We ran r²SCAN on r²SCAN+rVV10 geometries on a C atom (in CO; bonded to O, and to Al of the surface) of the adsorbed product of the step W(CO)6 → W(CO)5* + CO* on adsorbate-free Al(111) (coverage 0.91 per nm²) (remark: the product may have lower forms) and found that its Bader effective charge of carbon in the ground state is 0.66 e, its Bader charge on core-ionised C, counting the hole's positive charge is 0.00 e and its Bader electrons gained by the adsorbate upon core-hole creation (overestimates the charge transfer) is 1.11.
We ran r²SCAN+rVV10 on the reaction Zn-O + H2 → Zn-H + H-O of one molecule with one Zn-O bond in amorphous Zn2SiO4 (at one 2.01 Å bond picked for a low product, with the attacked Zn bonded to 5 O, and the leaving O to 1 Si and 2 Zn at angles of 95° and 140° to the bond) (remark: a learned potential made the glass) and found that its ΔZPE of the pre-reaction complex (vs. free molecule + bare glass) is 0.11 eV.
When a substitutional Pt impurity at the Ga site in ordered Ga0.75Al0.25P (P-43m) (an ordered alloy) is calculated with DD-RSH-CAM, the zero-phonon line energy E_ZPL for capture of an electron by the defect with charge 0 is 1.19 eV, the reorganisation energy λ for electron capture by a centre of charge 0 is 0.22 eV, the mean phonon energy of the q → q − 1 electron-capture transition with q = 0 is 29 meV, the lower bound on the HR factor for electron capture at charge 0 is 7.7, the classical electron capture barrier ΔEb (initial charge 0) is 1.06 eV and the PL band maximum ħω_max for radiative capture of a CBM electron in charge state 0 is 0.97 eV.
When the reaction O-H* + AlMe3 → O-AlMe2* + CH4 (first ligand exchange) on GaAs(110) with OH on every surface Ga and H on every surface As, one per atom (1.35 nm² cell) is calculated with r²SCAN+rVV10, the product-state bond length of the newly formed Al–O bond is 1.76 angstrom.
When outward diffusion of C at the Ni-terminated δ-Ni2Si(100) surface (axes b < a < c, 1.9 C atoms/nm², from its most stable site 2.15 to 4.3 Å deep to that up to 2.15 Å deep) is calculated with BEEF-vdW on rescaled rev-vdW-DF2 geometries (remark: not checked against measurements; the saddle leads to a state with a displaced host atom), the overall ΔE‡ (no ZPE correction) is 0.65 eV.
When the aqueous cleavage of the Si-O bond of Si(NH2)2(OH)-OSiH3 (a cluster model of silicon oxynitride) by HF with HCl (3 further explicit waters, etchant at 1 mol/L, its parts already together, associative path) is calculated with ωB97M-V/SMD//B3LYP-D4 (remark: this method missed its lab check; probably overstates the barrier, as another protonated group would leave first; another path, with a much lower barrier, may be taken instead), the Gibbs free energy of activation ΔG‡ at 25 °C for the greatest climb from the reactants or any previously reached minimum is 29.3 kJ/mol and the log10 of the Eyring rate constant per bond (s⁻¹) at 25 °C and 1 M preassociated etchant is 7.7.
We ran LAK on r²SCAN geometries on an O atom (bonded to 4 In; 2.61 Å from the defect) at an O vacancy holding one H (charge -1; as H on metal; the missing O was bonded to 3 In; nearest metals In at 1.7 Å, In at 1.9 Å, In at 2.3 Å, Zn at 3.0 Å and In at 3.8 Å) in a-In-Zn-O (cation ratio In:Zn = 5:1) (remark: such values missed their lab check; a learned potential made the glass; it may ionize in a larger cell; metals trap two of the electrons, and in HSE06 such forms are almost never as stable as charge +1) and found that its ¹⁷O quadrupole coupling C_Q (eQV_zz/h) is 2.20 MHz.
We ran HSE06 ΔSCF on r²SCAN geometries on a substitutional Sr impurity at the Zr site complexed with a substitutional F impurity at the O site in monoclinic zirconium oxide (P21/c) (charge -1, on the O site with 3 Zr at 2.05 to 2.16 Å, atom: F with 2 Zr at 2.09 to 2.23 Å, 1 Sr at 2.31 Å and 3 O at 2.45 to 2.69 Å, part of the defect) (remark: such values missed their lab check, which had only other elements) and found that its F 1s XPS chemical shift vs. F on the O site (q = +1) is -0.68 eV.
We ran r²SCAN with HSE06 band edges on P on Mg's site in MgZn3Se4 (P-43m) (an ordered alloy) (remark: a further charge may be stable) and found that its highest thermodynamically stable charge state is 3 e and its lowest charge state that is stable is -1 e.
We ran LDA on PBEsol geometries on random substitution of copper by iridium in copper (Fm-3m) (2.9 per 100 lattice sites) and found that its density of states at the Fermi level is 0.31 states/(eV atom).
When a Sn atom (in C6H18N3Sn; bonded to 3 N, and to Si of the surface) of the adsorbed product of the step Si-H* + Sn(NMe2)4 → Si-Sn(NMe2)3* + HNMe2 on Si0.5Ge0.5(100)-(2×1):H with one H per dimer atom (coverage 0.82 per nm²) is calculated with PBEsol ΔSCF on r²SCAN+rVV10 geometries (remark: not checked against measurements; one random arrangement of the alloy; the product may have lower forms), the Sn 3d5/2 core-level binding-energy shift relative to Sn with 4 N neighbours in gaseous TDMASn is -1.32 eV.
When CH2CHCHCH2-precovered Ru(0001) (2.0 CH2CHCHCH2 per nm²) with adsorbed HCOOH (1.02 nm² cell) is calculated with rev-vdW-DF2, the q_Bader(ads) is -0.14 e, the ΔΦ_ads is -0.31 eV and the largest harmonic frequency of the adsorbed species is 2964 cm^-1.